| compound | symmetry | system | functional | remark | result |
|---|---|---|---|---|---|
| TaSi6CGe6 | R3m | - | GGA-PBEsol | - | mean density of states in a window of roughly ±0.4 eV centred on E_F 0.278 states/eV per atom |
| Li8Ge | I4/mmm, tetragonal | - | r²SCAN | - | mean density of states in a window of roughly ±0.2 eV centred on E_F 0.296 states/eV per atom |
| Sr6FeCoC8 | P-1, triclinic | on the lattice of Ba6FeCoC8 | r²SCAN | - | mean density of states in a window of roughly ±0.4 eV centred on E_F 0.360 states/eV per atom; spin polarization ratio near the Fermi energy -18.60 %; largest on-site spin moment 1.813 μB |
| Cs3LuF6 | Fm-3m | - | SCAN+rVV10 | doubtful | orientationally averaged effective hole mass (harmonic average) 4.431 m_e |